Calculated properties

formula & case & method & remark & result \\
\hline
free-standing (101) slab of polar orthorhombic (Pca21) HfO$_{2}$ with 8 cation layers & P along c, 1 F⁻ adsorbed on the P+ surface and 1 F substituting for O on the P− surface per 36 Å² & r²SCAN+rVV10 & the same calculation in HSE06 missed its lab check; the k-mesh can miss a band edge & IP (bulk VBM, P⁺ surface) 7.08 eV; depth of the bulk valence band maximum below the vacuum level of the negative polar face 7.69 eV \\
a free-standing (001) film of 5 cation layers cut from antipolar orthorhombic (Pbca) ZrO2 & indexed on a 10.1 × 5.3 × 5.1 Å cell, bare & r²SCAN+rVV10 & not checked against measurements; the k-mesh can miss a band edge & IP (average of both sides) 6.98 eV; EA (average of both surfaces) 3.11 eV; calculated band gap E$_{g}$ (counting any surface states) 3.9 eV \\
free-standing (100) slab of polar orthorhombic (Pca21) Hf$_{0.5}$Zr$_{0.5}$O$_{2}$ with 6 cation layers & P$_{s}$ along c, interleaved Hf and Zr atomic layers, double-sided H$_{2}$O adsorption, 3 per side per 26 Å² cell & HSE06 on r²SCAN+rVV10 geometries & this method missed its lab check; some molecules are loosely bound and turn easily; sensitive to the arrangement of H; the k-mesh can miss a band edge & IP (bulk VBM, P⁺ surface) 6.00 eV; depth of the bulk valence band maximum below the vacuum level of the negative polar face 7.33 eV \\